According to DFT (LDA), a (010)-oriented orthorhombic magnesium zinc oxide MgZn3O4 surface (space group Amm2) (11.5-Å-thick slab) (remark: doubtful: the cell's symmetry or starting geometry may have kept it from a lower structure) has an ionization potential of 6.3 eV.
At the DFT-PBE level, a (010)-oriented orthorhombic indium gallium nitride InGaN2 surface (space group Pmc2_1) (11.8-Å-thick slab) shows an ionization potential of 5.1 eV.
According to DFT-PBEsol, a (110)-oriented chalcopyrite CuGaS2 surface (space group I-42d) (11.3-Å-thick slab) has an ionization potential of 5.4 eV.
According to DFT (r2SCAN), a (010)-oriented monoclinic barium gold lead oxide BaAu2PbO4 surface (space group C2/m) (9.5-Å-thick slab) has an ionization potential of 4.8 eV.
At the PBE+D3(BJ) level, a two-dimensional crystal of hexagonal GaS (2-layer stack) shows an ionization potential of 6.0 eV. In the lab, GaS (P63/mmc) shows an ionisation energy of 6.5 eV.
According to vdW-DF-cx, a (10-10)-oriented rhombohedral indium gallium sulfide InGaS3 surface (space group R32) (5.5-Å-thick slab) has an ionization potential of 6.3 eV.
At the DFT-PBE level, a (001)-oriented tetragonal gamma-LiAlO2 surface (4.7-Å-thick slab) shows an ionization potential of 6.1 eV.
According to r²SCAN+D4, a two-dimensional crystal of rhombohedral Sb2SeTe2 (space group R3m) (2-layer stack) (remark: doubtful) has an ionization potential of 4.9 eV.
At the DFT-PBE level, a (100)-oriented tetragonal hafnium oxide HfO2 surface (space group P4_2/nmc) (8.9-Å-thick slab) shows an ionization potential of 5.1 eV.
At the rVV10 level, a sheet of Sn2Pt2S3Se5 (space group Pm) (1 layer) (remark: doubtful) shows an ionization potential of 6.0 eV.
At the HSEsol level, a two-dimensional crystal of palladium sulfide PdS2 shows an ionization potential of 6.3 eV.
According to DFT (LDA), a (110)-oriented surface of sellaite (MgF2) (16.4-Å-thick slab) has an ionization potential of 9.0 eV.